The (112̄6) face of Co (#194) (non-reconstructed, misoriented from the (0001) plane) was studied in r2SCAN+rVV10 on rescaled PBEsol geometries (remark: not checked against measurements), where its work function equals 4.43 eV. When Co (hcp, P63/mmc) is measured, the work function is 5 eV.